Calculated properties

Crystal, Symmetry, Case, Theory, Remark, Result
GaN(10-10) surface with each top-layer Ga capped by one NH2 and each top-layer N by one H, -, "band of the antisymmetric N-H stretch of weakly hydrogen-bonded NH2 bonded to Ga (4 modes per cell) at the reacting site before the step N-H* + HfCl4 → N-HfCl3* + HCl, cell area 1.0 nm²", rev-vdW-DF2, -, intensity-weighted harmonic frequency ΣI_iω_i/ΣI_i 3405 cm⁻¹
Ti segregated at the Σ3 (112)[1-10] symmetric tilt grain boundary in fcc Rh, -, "Rh substitutional site, 4.3 Å off the boundary plane, 1 solute/0.71 nm²", r²SCAN, this method missed its lab check, "solute binding energy relative to a substitutional site in bulk Rh, negative if bound -0.10 eV"
Cl diffusion in bulk Ir, -, -, rev-vdW-DF2, the same calculation in r2SCAN missed its lab check, "diffusion activation energy Q, including any defect formation 3.19 eV"
Co(iPr-dad)2 adsorbed on Si-terminated CoSi2(111) precovered with 4.0 CH3 per nm², -, "1.49 nm² cell, iPr-dad: 1,4-diisopropyl-1,4-diazabutadiene", rev-vdW-DF2, this method missed its lab check on clean surfaces, chemisorption or physisorption energy (negative if bound) -1.02 eV; coverage-induced change in adsorption energy from the clean surface (positive if weaker) 0.48 eV
missing O atom near the interface of an Al2O3 film on Si(001), -, "5.3 Å into the amorphous Al2O3 from interface 2, the lower (001) face of Si against Al2O3, at a site bonded to 3 Al, Fermi level at the VBM of Si, against O2 molecules", HISS, one site in one model; includes a wider rearrangement of the stack; not converged with the cell's size; a lower structure may be missing; not checked against measurements, defect formation energy in charge state +2 4.65 eV
5-layer stack of H-MoTe2 in AbA BcB AbA CaC AbA stacking, -, "stacking listed bottom to top, anions in uppercase", rev-vdW-DF2 with spin-orbit coupling, not checked against measurements, "VBM at K relative to the vacuum level above -4.898 eV; layer-resolved VBM weight (layer 1, numbered bottom to top) 2 %; layer-resolved VBM weight (layer 2, numbered bottom to top) 96 %; layer-resolved VBM weight (layer 3, numbered bottom to top) 2 %; layer-resolved VBM weight (layer 4, numbered bottom to top) 0.00 %; layer-resolved VBM weight (layer 5, numbered bottom to top) 0.00 %"
diamond (C), -, "substitutional Mg dopant neighboring a substitutional Sn dopant, net charge +2, S = 1 spin state, roughly trigonal (C_3v)", DD-PBE0 on HSE06 geometries, such values missed their lab check; probably depends on the cell's size; not corrected for spin contamination, ZFS parameter D (spin-spin only) 783 MHz; magnitude of the transverse zero-field splitting from dipolar spin-spin coupling alone 0.00 MHz
zircon (O4SiZr), -, "N incorporated on the O sublattice neighboring P incorporated on the Si sublattice, charge +1, spin 1/2, about Cs symmetry, nucleus: O with 1 P at 1.54 Å and 2 Zr at 2.20 to 2.42 Å, 2.43 Å from the atom with the most spin", DD-PBE0 on HSE06 geometries, -, isotropic ¹⁷O hyperfine constant A_iso 0.19 MHz; electron–nuclear dipolar coupling constant T for ¹⁷O (A∥ = A_iso + 2T) -3.52 MHz; electric quadrupole interaction constant eQV_zz/h of O-17 -5.28 MHz; atomic spin population (Voronoi partitioning) 0.018 electrons
HCOOH* → HCO* + OH* on the Ru(10-15) surface with 1.8 (EtCp) nm⁻² preadsorbed, -, surface cell area 1.69 nm², harmonic transition-state theory on optB88-vdW//rev-vdW-DF2, the same calculation in rev-vdW-DF2 missed its lab check on clean surfaces' barriers; any barrier to entering the layer is left out, "log10(reaction probability per collision from the gas) at 300 °C, site blocking by the layer ignored 0.0"
non-crystalline Ga-Zn oxide of metal composition Ga:Zn = 5:1, -, "H atom (of a hydroxyl; nearest O at 0.982 and 1.83 Å; its O has Ga at 1.85 Å (which has 4 O), Zn at 2.12 Å (4 O)) at interstitial H (charge +1; as a hydroxyl; nearest metals Ga at 2.3 Å, Zn at 2.4 Å, Zn at 2.8 Å, Ga at 3.0 Å and Ga at 3.3 Å)", r²SCAN, "such values missed their lab check, which had only other elements; a learned potential made the glass", ²H quadrupole coupling C_Q (eQV_zz/h) 0.239 MHz; asymmetry ηQ of the quadrupole coupling tensor 0.11
BN, P63mc, "wurtzite structure, in shear on (0001) along [1-100], other stresses relaxed", GGA-PBEsol, -, true stress in shear at 21% strain 60.3 GPa; true stress in shear at 24.5% strain 66.4 GPa
the reaction Ni(acac)2* → Ni(acac)* + acac* on Al/Ni-terminated NiAl(110) precovered with 11.0 H per nm², -, "1.64 nm² cell, acac: acetylacetonate", RPBE//rev-vdW-DF2, "the saddle has no imaginary mode on a rigid slab; DFT didn't follow the whole path; the saddle is mainly another motion than the bond's breaking; the reactant is unbound in this method, so this means little", barrier height from the adsorbed reactant to the transition state 0.41 eV
an extra B atom in amorphous ZrB2, -, "relaxed from the largest voids, mean over sites", RPBE on r2SCAN geometries, not checked against measurements; a learned potential made the glass, solution energy with respect to elemental bulk B -0.31 eV
hexagonal La2O3, P-3m1, "Y on La's site next to interstitial H, in its lowest form at each charge", r²SCAN, not checked against measurements, "lowest principal value of the elastic dipole tensor for q = +1, EF = E_VBM (positive = expansive) -4.4 eV; elastic dipole tensor, middle principal component, q = +1, EF at VBM, positive if the defect expands the lattice 0.0 eV; highest principal component of the elastic dipole tensor, P_max (charge state +1, Fermi level at the valence band maximum, positive for expansion of the host) 1.5 eV"
quartz (O2Si), "P3221, trigonal", "Zr incorporated on the Si sublattice neighboring Na in an interstitial position, charge 0, spin 1/2, about C1 symmetry, nucleus: O with 1 Si at 1.58 Å, 1 Zr at 2.06 Å and 1 Na at 2.14 Å, 2.06 Å from the atom with the most spin", HSE, this charge is never the stable one, integrated p spin density inside the atomic PAW sphere 0.009 electrons
single Cu atom adsorbed on the Al(111) surface at a biaxial tensile strain of 3%, -, -, transition-state theory on r2SCAN+rVV10, "not checked against measurements; only a scale, as the barrier is under 3 kT", hop frequency per pathway in the easiest direction at 25 °C 4e+11 s⁻¹; hop frequency per pathway in the easiest direction at 100 °C 5.9e+11 s⁻¹; hop frequency per pathway in the easiest direction at 250 °C 9.2e+11 s⁻¹; hop frequency per pathway in the easiest direction at 400 °C 1.2e+12 s⁻¹
the gas-phase abstraction TaH3Cp2 + Br → TaH2Cp2 + HBr, -, -, ωB97X-D3(BJ), -, length of the reacting Ta–H bond in the first reactant 1.77 Å; MBO of the reacting Ta–H bond in reactant 1 0.92; Hirshfeld charge of Ta in the first reactant 0.25 e
Se2W, -, "Se primary knock-on atom (PKA), 2H polytype, coordination 3 to W, 150-atom box at 0 K, r2SCAN+rVV10-relaxed lattice, recoil direction about 3° from [0001], 47° away from a neighbour bond, impact parameter 0.2 Å relative to the Se atom 3.3 Å ahead, single 42.8 eV recoil trajectory", RPBE on r2SCAN geometries, not checked against measurements, trajectory's peak potential energy above that of the defect-free crystal 31.73 eV
amorphous Ga-Zn oxide (Ga:Zn = 1:1), -, "Ga atom (bonded to 4 O; 2.72 Å from the defect) at interstitial H (charge -1; as H on metal; nearest metals Ga at 1.5 Å, Zn at 2.1 Å, Ga at 2.7 Å, Zn at 2.9 Å and Ga at 3.1 Å)", HSE06 on r2SCAN geometries, "such values missed their lab check; a learned potential made the glass; usually not the lowest form at this charge; includes a lasting rearrangement of the glass; the sign means little, as η is near 1", nuclear quadrupole coupling constant C_Q of ⁷¹Ga -12.1 MHz
clean Co(0001) surface, -, "F atom (bonded to W, and to Co of the surface; F-W 1.99 Å, F-surface Co 2.09 Å; one of 2 alike) of intact adsorbed WF6, θ = 1.19 nm⁻²", PBEsol ΔSCF on r2SCAN+rVV10 geometries, "not checked against measurements; partly dissociated, with a bond stretched by over 18%", ΔBE(F 1s) vs. F bonded to W in WF6(g) (adsorbate-free surface work function Φ added) -4.13 eV
amorphous Ga-Zn oxide (Ga:Zn = 2:1), -, "Ga atom (neighbours O at 1.84, 1.85 and 1.97 Å; H at 1.56 Å; nearest metal Zn at 3.06 Å; 1.56 Å from the defect) at interstitial H (charge -1; as H on metal; nearest metals Ga at 1.6 Å, Ga at 2.0 Å, Ga at 2.5 Å, Ga at 3.1 Å and Zn at 3.4 Å)", r2SCAN ΔSCF, "not checked against measurements; a learned potential made the glass; usually not the lowest form at this charge; without the cell's charged background, about 0.2 eV higher per unit of positive charge", gallium 2p core-level binding energy minus its mean value in the film without defects 0.25 eV
C54 TiSi2(001)/bcc Ta(110) coincidence interface with Ru at a substitutional Ti site, -, "solute areal density 1/(1.18 nm²), lattice-matched with 6:15 surface cells at a relative rotation of 10.7°, Ta lattice strained 1.6% and 0.2%, lattice parameters ordered a < b < c", GGA-PBEsol, "the same calculation in r2SCAN missed its lab check; an idealized interface, with no sites tried inside the Ta; the conductor would break within itself first", "ΔW_sep per solute atom (Rice-Wang), solute on the Ta fracture surface, negative for embrittlement 2.30 eV"
aqueous-phase reaction of Si(OH)3-OH with F⁻ that breaks the Si–O bond, -, "associative pathway, 2 additional explicit waters, etchant concentration 1 mol/L", LC-ωPBE-D3(BJ)/SMD//B3LYP-D4, this method missed its lab check, Gibbs free energy barrier at 25 °C (largest rise from the reactants or any preceding minimum) 71.7 kJ mol⁻¹; log10 of the Eyring rate constant per bond (s⁻¹) at 25 °C and 1 M etchant 0.2
elementary step Ti(CH3)Cl3(ads) + SiH3(ads) → Ti(CH3)Cl2(ads) + SiH3Cl(ads) on Si/Ti-terminated C54 TiSi2(131) (a < b < c axis setting), -, -, optB88-vdW//rev-vdW-DF2, "the same calculation in rev-vdW-DF2 missed its lab check; the barrier may be too low, as DFT didn't follow the whole path", activation barrier from reactants adsorbed at infinite separation 1.49 eV
AlNTi2, "P63/mmc, hexagonal", Cr incorporated on the Al sublattice, PBEsol on r2SCAN geometries, not checked against measurements, heat of solution of chromium (references: bulk Cr and bulk Al) 1.89 eV
β-Si3N4(0001) functionalized with NH2 at 6.0/nm² and NH at 6.0/nm², -, "band of the Hf-N stretch of N bonded to two C and Hf (mixed with the skeletal bend at N bonded to two C and Hf; one mode per cell) at the reacting site after the step N-Hf(NH2)(NMe2)2* + NH3 → N-Hf(NH2)2(NMe2)* + HNMe2 (earlier: Hf(NMe2)4 binds at N-H and loses NMe2 as HNMe2, then NH3 replaces the grafted group's NMe2 with NH2, releasing HNMe2), cell area 1.5 nm²", rev-vdW-DF2, the product may have lower forms, average length of the bonds undergoing the stretching vibration 2.074 Å
Al(N(CH3)2)Cp adsorbed on Al/Ru-terminated RuAl(110), -, -, optB88-vdW//rev-vdW-DF2, "the same calculation in rev-vdW-DF2 missed its lab check; an adsorbate's ring lies on the surface, and has nearly left its metal; some starts fell apart, so it may be short-lived", "E_form using solid Al and CH4, NH3 and H2 gases as references 4.33 eV"
bixbyite In2O3, Ia-3, "Ni on In's site, S6-symmetric In site, charge -1, 2 unpaired electrons, no free-carrier scattering, 1e20 defects/cm³", PBEsol (partly with r2SCAN force constants) + T-matrix and Boltzmann transport, the same calculation in r2SCAN missed its lab check on dopants that give free carriers; the defect's scattering is probably a little low; leaves out scattering by the defect's spin or reorientation, "average phonon-defect relaxation rate 1/τ at 0.5 THz, force-constant change only 0.0055 ns⁻¹; average phonon-defect relaxation rate 1/τ at 1 THz, force-constant change only 0.087 ns⁻¹; average phonon-defect relaxation rate 1/τ at 1.5 THz, force-constant change only 0.46 ns⁻¹; average phonon-defect relaxation rate 1/τ at 2 THz, force-constant change only 1.5 ns⁻¹; average phonon-defect relaxation rate 1/τ at 3 THz, force-constant change only 17 ns⁻¹; average phonon-defect relaxation rate 1/τ at 4 THz, force-constant change only 17 ns⁻¹"
wurtzite-type AlN with calcium substituted on 25% and tin on 25% of the cation sites, -, "zero pressure, one Al24Ca12Sn12N48 SQS", r2SCAN+rVV10, -, ε⊥(0) relative to c at fixed strain 10.33; static relative permittivity εr along c at constant strain 12.13
In–O bond cleavage in InCl2(H2O)-OIn(OH)2(H2O) (a cluster model of In2O3) by HF2⁻ in aqueous solution, -, "3 extra explicit H2O, [etchant] = 1 M, incoming ligand coordinates to the metal first", ωB97M-V/SMD//B3LYP-D4, "this method missed its lab check; includes the metal's uptake of water; the metal may hold too few waters; forms with a further bridge, which can be much lower, were left out", "relative electronic energy of the pre-reactive complex (separated reactants set to zero) -150.2 kJ mol⁻¹; relative electronic energy of TS1 (In–F bond forming, separated reactants = 0) -124.0 kJ mol⁻¹; electronic energy of INT1 (scissile bond intact, new group other than water bound to the metal) relative to the isolated reactants -165.2 kJ mol⁻¹; TS2 electronic energy referenced to the free reactants (In-F bond-forming step) -128.5 kJ mol⁻¹; Eel(INT2) − Eel(separated reactants) with the bond intact and a new non-H2O ligand on the metal -172.5 kJ mol⁻¹; ΔEel for separated reactants → TS3 (2 H transferred) -111.5 kJ mol⁻¹"
TiN(111) with a mixed O/OH termination (O:OH = 2:1) filling all sites of the next N layer, -, "O atom (in a molecule with no bond to the surface; bonded to H and C; accepting an H bond from O, donating an H bond to O) of intact adsorbed MeOH, θ = 1.08 nm⁻²", r2SCAN ΔSCF on r2SCAN+rVV10 geometries, not checked against measurements; an idealized termination; the hole is probably overscreened in this small cell, "core-level O 1s binding-energy shift (relative to O bonded to H and C in gaseous MeOH, after adding the adsorbate-free surface's work function) -2.04 eV; final-state (screening) part of the O 1s shift (relative to O bonded to H and C in gaseous MeOH, after adding the adsorbate-free surface's work function) -2.24 eV"
Ga_As near the HfO2/GaAs(110) interface, -, "site 1.1 Å inside GaAs from interface 1, where the upper (110) face of GaAs meets HfO2, with 3 Ga and 1 Hf nearest neighbours", HSE, one site in one model; one charge is only metastable; this method missed its lab check, "energy of the +2/+1 transition level relative to the valence-band edge of GaAs -0.29 eV; (+2/+1) charge transition level below the CBM of GaAs 1.54 eV; thermodynamic transition level ε(+2/+1) relative to the valence band maximum of amorphous HfO2 3.19 eV; EC − Et (+2/+1, a-HfO2) 2.37 eV; energy of the +1/0 transition level relative to the valence-band edge of GaAs -0.21 eV; (+1/0) charge transition level below the CBM of GaAs 1.45 eV"